crystal & space group & case & theory & remark & result \\
\hline
TiSn$_3$S$_4$Se$_4$ & C2 & neutral Cu$_{\mathrm{i}}$, 24-atom cell, from the pure elements & HSE06 & doubtful: it includes the strain energy of another functional's geometry & defect formation enthalpy ΔH$_f$ -0.61 eV \\
cinnabar CdTe & - & As$_{\mathrm{Cd}}$, 1 in 12 & HSE06 & - & calculated HOMO-LUMO gap 0.000 eV \\
SrCa5HfO8 & Immm & - & PBEsol & - & reciprocal of the direction-averaged inverse hole effective mass 1.173 m_0; VRH shear modulus G 69.35 GPa; Young's modulus (Voigt–Reuss–Hill average) 170.6 GPa; highest Γ-point phonon frequency of the simulation cell 603.8 cm-1; alloy formation enthalpy from the Fm-3m parent compounds Sr$_6$HfO$_8$ and Ca$_6$HfO$_8$ 13.82 meV/atom; Poisson's ratio (Voigt–Reuss–Hill average) 0.230 \\
nickel gallium telluride Ni$_3$GaTe$_2$ & P6$_3$/mmc & - & r2SCAN+rVV10 & - & mean atomic volume 18.1 A^3/atom \\